First-principles data

According to DSH, a neutral interstitial He atom in Na3MoO3F3 (R3) (30-atom cell) has a calculated largest energy gap near the Fermi level of 8.440 eV and a calculated E_gap (HOMO-LUMO) of 8.440 eV.
According to PBEsol, a (111)-oriented surface of strontium (Sr) (Im-3m) (8.1 Å film) has a vacuum work function of 2.5 eV. In the lab, Sr (Fm-3m) shows a work function of 2.7 eV (photoelectric).
At the optPBE-vdW level, Sn substituting for Al in Ta2AlC MAX phase (P63/mmc) (1 in 8) (remark: doubtful: it includes the strain energy of another functional's geometry) shows an energy of substitution of 0.9 eV.
At the HSE06 level, the (110) surface of Mg4CuO5 (I4/mmm) (8.4 Å film) (remark: doubtful) shows a calculated band gap Eg of 0.5 eV.